When orthorhombic Ta-Pt-Cu compound Ta₃Pt₄Cu (space group Pmmm) is calculated with PBEsol, the incompressibility is 259 GPa.
When tetragonal CsAgBr₂ (cesium silver bromide) (space group P4/nmm) is calculated with DD-r2SCANH, the calculated smallest direct gap is 5.065 eV.
When FeSi-type CrSi is calculated with LDA, the E_form is -0.3 eV/atom. In experiments on it, the formation enthalpy is -15 kcal/mol (298 K).
When rhombohedral Sn₂PbSi (tin lead silicide) (space group R3m) (on the lattice of Sn2GeSi) is calculated with HSE06, the density of states within about 0.2 eV of the Fermi energy is 0.133 states/eV per atom.
We ran GW (G0W0 from HSE06) on rhombohedral YAgOSe (space group R3̄m) and found that its calculated smallest direct gap is 1.936 eV.
When Al2AsSb (space group P-4m2) is calculated with PBEsol, the mh* (harmonic average over directions) is 0.189 m_0, the arithmetic mean of the Voigt and Reuss shear moduli is 33.53 GPa, the E_Hill is 85.14 GPa, the stiffness matrix element C11 is 112.6 GPa and the stiffness matrix element C12 is 26.17 GPa.
When monoclinic Al₅N₂PSbAs (space group Cm) is calculated with r2SCAN (remark: doubtful: it relaxed to a cell whose proportions differ from the given one's by over 8%), the volume per atom is 17 Å³ per atom.
We ran PBEsol on KLi2Sb (space group Fm-3m) and found that its E_form is -0.5 eV/atom.
We ran r2SCAN on tetragonal Y₂LiSi₂ (yttrium lithium silicide) (space group P4/mbm) (on the lattice of Y2IrSi2) and found that its average distance from each atom to its closest neighbor is 2.596 Å and its ⟨d⟩ from the Li site to its 4 NNs is 2.564 Å.
When trigonal In₅GaAs₃Sb₃ (space group P3m1) is calculated with PET-MAD-S 1.6 (machine-learned potential), the volume per atom is 31 Å³ per atom.
When monoclinic Mg₃ZnSeTe₃ (space group Cm) (-0.75% biaxial strain in the (100) plane) is calculated with PBEsol, the frequency of the lowest Γ-point optical mode (negative values denote imaginary frequencies) is 36.68 cm-1.
We ran PBEsol on Y6InAgZn4 (space group I4/mmm) and found that its frequency of the lowest Γ-point optical mode (negative values denote imaginary frequencies) is 38.60 cm-1.
When Y3SbS2 (space group Immm) is calculated with r2SCAN+D3(BJ), the E_form is -2.0 eV/atom.
We ran PBEsol on tetragonal Mg₂CdZn₂Te₅ (magnesium cadmium zinc telluride) (space group I4̄m2) and found that its stiffness matrix element C13 is 35.38 GPa, its stiffness matrix element C33 is 57.06 GPa, its stiffness matrix element C44 is 20.32 GPa, its ν_VRH is 0.334, its speed of sound (longitudinal, polycrystalline) is 3.576 km/s and its vt (polycrystal) is 1.785 km/s.
When Ga3PSb2 (space group P3m1) is calculated with r2SCAN, the volume per atom is 26 Å³ per atom.
When tetragonal W-Pt-In compound WPt₂In (space group P4/mmm) is calculated with PBEsol, the resistivity–mean free path product in the basal plane is 10.92 10⁻¹⁶ Ω m², the product of resistivity and electron mean free path along the c direction is 10.70 10⁻¹⁶ Ω m², the ν_VRH is 0.389, the speed of sound (longitudinal, polycrystalline) is 3.939 km/s, the vt (polycrystal) is 1.679 km/s and the Debye characteristic temperature from elastic data is 223.1 K.